At the DFT (LDA) level, the tantalum niobium carbide Ta2NbC3 in P-3m1 shows a lattice parameter a of 3.118 Å and a unit cell dimension c of 7.644 Å.